First-principles data

hydroxylated m-HfO2(-111) (2.3 terminal OH/nm², 2.3 bridging OH/nm²), reaction MoO2Cl2 → MoO2Cl* + Cl* at a full inhibitor layer of (dimethylamino)trimethylsilane (bound by SiMe3(NMe2) + H* → SiC3H9* + C2H7N; 3.1 per nm²), 1.31 nm² surface unit cell
functional: HSE06-D3(BJ)//r2SCAN+rVV10
remark: not checked against measurements; in the adsorbed product the ligand only bridges to the surface
E(adsorbed products) − E(separated reactants): -0.68 eV